{"formula": "Co3Si", "sg": "Pm-3m, no. 221", "case": "+1.5% biaxial strain in the (111) plane", "xc": "AM05", "min. optical phonon freq. at Γ (imag. as negative) [cm⁻¹]": 188.5}
{"formula": "NaCuC2", "sg": "P4/mmm, no. 123", "case": "-1% uniaxial strain along [100]", "xc": "r2SCAN+D4", "min. optical phonon freq. at Γ (imag. as negative) [cm⁻¹]": 100.6}
{"formula": "V2Pt3Zn", "sg": "P4/mmm", "case": "+1.5% uniaxial strain along [001]", "xc": "SevenNet-l3i5 (machine-learned potential)", "min. optical phonon freq. at Γ (imag. as negative) [cm⁻¹]": 58.57}
{"formula": "LuTiAl6", "sg": "P-6m2, no. 187", "xc": "PET-OMat-S (machine-learned potential)", "min. optical phonon freq. at Γ (imag. as negative) [cm⁻¹]": 132.1}
{"formula": "Al4InNPAs3", "sg": "Cm", "case": "on the lattice of Al4GaNPAs3", "xc": "PBEsol", "min. optical phonon freq. at Γ (imag. as negative) [cm⁻¹]": 67.94}
{"formula": "HfTi2Au", "sg": "P4/mmm, no. 123", "case": "on the lattice of HfZr2Au", "xc": "HISS", "min. optical phonon freq. at Γ (imag. as negative) [cm⁻¹]": 19.74}
{"formula": "Te", "sg": "P3_121, no. 152", "case": "+4.5% shear strain between [0001] and [1-100]", "xc": "LDA", "remark": "doubtful: it relaxed to a cell whose proportions differ from the given one's by over 8%", "min. optical phonon freq. at Γ (imag. as negative) [cm⁻¹]": 73.55}
{"formula": "Tl2TeCl2Br4", "sg": "I4/m, no. 87", "xc": "PBEsol", "min. optical phonon freq. at Γ (imag. as negative) [cm⁻¹]": -28.38, "⟨ε_∞⟩": 5.274, "directionally averaged long-wavelength refractive index": 2.296}